one Au adatom on strained W(110) (ε$_{xx}$ = ε$_{yy}$ = +3%) | transition-state theory on PBEsol with r2SCAN+rVV10's prefactor (remark: not checked against measurements) | site-to-site jump frequency per path along the easiest direction at 25 °C: 2.9e+07 s⁻¹ | site-to-site jump frequency per path along the easiest direction at 100 °C: 2.4e+08 s⁻¹ | site-to-site jump frequency per path along the easiest direction at 250 °C: 2.6e+09 s⁻¹ | site-to-site jump frequency per path along the easiest direction at 400 °C: 1e+10 s⁻¹
Re adatom on Cu(111) | transition-state theory on r2SCAN+rVV10 (remark: this method missed its lab check on barriers; only a scale, as the barrier is under 3 kT) | site-to-site jump frequency per path along the easiest direction at 25 °C: 5.1e+11 s⁻¹ | site-to-site jump frequency per path along the easiest direction at 100 °C: 6.1e+11 s⁻¹ | site-to-site jump frequency per path along the easiest direction at 250 °C: 7.4e+11 s⁻¹ | site-to-site jump frequency per path along the easiest direction at 400 °C: 8.2e+11 s⁻¹
a single P adatom on Rh(110) | transition-state theory on RPBE with PBEsol's prefactor (remark: the same calculation in r2SCAN+rVV10 missed its lab check on barriers) | site-to-site jump frequency per path along the easiest direction at 25 °C: 1.2e+08 s⁻¹ | site-to-site jump frequency per path along the easiest direction at 100 °C: 9.1e+08 s⁻¹ | site-to-site jump frequency per path along the easiest direction at 250 °C: 8.9e+09 s⁻¹ | site-to-site jump frequency per path along the easiest direction at 400 °C: 3.2e+10 s⁻¹
Si adatom on Au(100) | transition-state theory on PBEsol with r2SCAN+rVV10's prefactor (remark: the same calculation in r2SCAN+rVV10 missed its lab check on barriers) | site-to-site jump frequency per path along the easiest direction at 25 °C: 2.5e-07 s⁻¹ | site-to-site jump frequency per path along the easiest direction at 100 °C: 0.0019 s⁻¹ | site-to-site jump frequency per path along the easiest direction at 250 °C: 50 s⁻¹ | site-to-site jump frequency per path along the easiest direction at 400 °C: 14000 s⁻¹
single Ge adatom on Ge(100)-(2×1), with one H on each dimer atom | transition-state theory on rev-vdW-DF2 (remark: the same calculation in r2SCAN+rVV10 missed its lab check on barriers; the prefactor is assumed, and may be tenfold off) | site-to-site jump frequency per path along the easiest direction at 25 °C: 3.6e-05 s⁻¹ | site-to-site jump frequency per path along the easiest direction at 100 °C: 0.13 s⁻¹ | site-to-site jump frequency per path along the easiest direction at 250 °C: 1600 s⁻¹ | site-to-site jump frequency per path along the easiest direction at 400 °C: 320000 s⁻¹
a single Cr adatom on monolayer 1T-SnS2 | transition-state theory on r2SCAN+rVV10 (remark: this method missed its lab check on barriers; may depend on the cell and k-mesh) | site-to-site jump frequency per path along the easiest direction at 25 °C: 1.1e-08 s⁻¹ | site-to-site jump frequency per path along the easiest direction at 100 °C: 0.00019 s⁻¹ | site-to-site jump frequency per path along the easiest direction at 250 °C: 13 s⁻¹ | site-to-site jump frequency per path along the easiest direction at 400 °C: 6000 s⁻¹
one adsorbed Mn atom on a (111)-oriented Ir substrate compressed by 1.5% along both in-plane directions | transition-state theory on PBEsol with r2SCAN+rVV10's prefactor (remark: not checked against measurements) | site-to-site jump frequency per path along the easiest direction at 25 °C: 1.4e+09 s⁻¹ | site-to-site jump frequency per path along the easiest direction at 100 °C: 6.2e+09 s⁻¹ | site-to-site jump frequency per path along the easiest direction at 250 °C: 3.4e+10 s⁻¹ | site-to-site jump frequency per path along the easiest direction at 400 °C: 8.8e+10 s⁻¹
lone W adatom on two epitaxial Ta monolayers strained to the in-plane lattice of the underlying Mo(110) | transition-state theory on RPBE with r2SCAN+rVV10's prefactor (remark: not checked against measurements; the added element's arrangement is assumed) | site-to-site jump frequency per path along the easiest direction at 25 °C: 44 s⁻¹ | site-to-site jump frequency per path along the easiest direction at 100 °C: 6000 s⁻¹ | site-to-site jump frequency per path along the easiest direction at 250 °C: 1.6e+06 s⁻¹ | site-to-site jump frequency per path along the easiest direction at 400 °C: 3.7e+07 s⁻¹
one adsorbed Na atom on the bare (10-10) surface of GaN | transition-state theory on PBEsol (remark: the same calculation in r2SCAN+rVV10 missed its lab check on barriers; the prefactor is assumed, and may be tenfold off; only a scale, as the barrier is under 3 kT) | site-to-site jump frequency per path along the easiest direction at 250 °C: 1.2e+12 s⁻¹ | site-to-site jump frequency per path along the easiest direction at 400 °C: 2.5e+12 s⁻¹
one Ni adatom on strained Ti(0001) (ε$_{xx}$ = ε$_{yy}$ = +1.5%) | transition-state theory on r2SCAN+rVV10 (remark: not checked against measurements; the adatom is metastable, as it's lower once it enters or rearranges the surface; the saddle is unconfirmed; the prefactor is assumed, and may be tenfold off) | site-to-site jump frequency per path along the easiest direction at 25 °C: 5.6e+10 s⁻¹ | site-to-site jump frequency per path along the easiest direction at 100 °C: 1.8e+11 s⁻¹
single V atom adsorbed on monolayer MoSe$_2$ | transition-state theory on rev-vdW-DF2 with r2SCAN+rVV10's prefactor (remark: the same calculation in r2SCAN+rVV10 missed its lab check on barriers; a closer site of lower spin may have been missed) | site-to-site jump frequency per path along the easiest direction at 25 °C: 470 s⁻¹ | site-to-site jump frequency per path along the easiest direction at 100 °C: 54000 s⁻¹ | site-to-site jump frequency per path along the easiest direction at 250 °C: 1.2e+07 s⁻¹ | site-to-site jump frequency per path along the easiest direction at 400 °C: 2.5e+08 s⁻¹
one adsorbed W atom on a (111)-oriented Pt substrate compressed by 3% along both in-plane directions | transition-state theory on RPBE (remark: not checked against measurements; the prefactor is assumed, and may be tenfold off; only a scale, as the barrier is under 3 kT) | site-to-site jump frequency per path along the easiest direction at 400 °C: 9.2e+11 s⁻¹
a single Rh adatom on monolayer 1T-PtS2 | transition-state theory on rev-vdW-DF2 with r2SCAN+rVV10's prefactor (remark: the same calculation in r2SCAN+rVV10 missed its lab check on barriers) | site-to-site jump frequency per path along the easiest direction at 25 °C: 1.2e+07 s⁻¹ | site-to-site jump frequency per path along the easiest direction at 100 °C: 1.7e+08 s⁻¹ | site-to-site jump frequency per path along the easiest direction at 250 °C: 3.2e+09 s⁻¹ | site-to-site jump frequency per path along the easiest direction at 400 °C: 1.6e+10 s⁻¹
isolated O atom on the clean (10-10) surface of wurtzite-phase ZnO | transition-state theory on rev-vdW-DF2 with r2SCAN+rVV10's prefactor (remark: the same calculation in r2SCAN+rVV10 missed its lab check on barriers; the search for paths was incomplete; assumes that the spin changes freely along the path; the prefactor is assumed, and may be tenfold off) | site-to-site jump frequency per path along the easiest direction at 25 °C: 14 s⁻¹ | site-to-site jump frequency per path along the easiest direction at 100 °C: 4400 s⁻¹ | site-to-site jump frequency per path along the easiest direction at 250 °C: 3.3e+06 s⁻¹ | site-to-site jump frequency per path along the easiest direction at 400 °C: 1.3e+08 s⁻¹
Al adatom on Zr(0001) | transition-state theory on PBEsol (remark: the same calculation in r2SCAN+rVV10 missed its lab check on barriers) | site-to-site jump frequency per path along the easiest direction at 25 °C: 8.9e+10 s⁻¹ | site-to-site jump frequency per path along the easiest direction at 100 °C: 1.9e+11 s⁻¹
single Zn atom adsorbed on monolayer WSe$_2$ | transition-state theory on r2SCAN+rVV10 (remark: this method missed its lab check on barriers; only a scale, as the barrier is under 3 kT) | site-to-site jump frequency per path along the easiest direction at 25 °C: 2.6e+11 s⁻¹ | site-to-site jump frequency per path along the easiest direction at 100 °C: 3e+11 s⁻¹ | site-to-site jump frequency per path along the easiest direction at 250 °C: 3.7e+11 s⁻¹ | site-to-site jump frequency per path along the easiest direction at 400 °C: 4.1e+11 s⁻¹